Calculated properties

Compound & Space group & Theory & Formation energy [eV per atom] & lab value \\
\hline
Th2S3-type Ti2O3 & Pnma & DFT (r2SCAN) & -3.16 & Ti2O3 (R-3c): formation enthalpy -1520 kJ/mol, or -3.151 eV/atom (298 K) \\
monoclinic Rh2Al9 & P21/c, monoclinic & DFT (r2SCAN) & -0.52 & - \\
orthorhombic NpGa4 & Imma, orthorhombic & DFT (r2SCAN) & -0.38 & - \\
HgIn4As4Se & R3m & r²SCANh & -0.40 & - \\
Ag2HgSnS4 & I-42m & HSE06+D3 & -0.30 & - \\
orthorhombic MnFe3In2 & Cmmm, orthorhombic & DFT (r2SCAN) & 0.17 & - \\
trigonal Y2CI2 & P-3m1, trigonal & r²SCAN+rVV10 & -1.21 & - \\
InGa2AlO6 & P-1 & DFT (r2SCAN) & -2.29 & - \\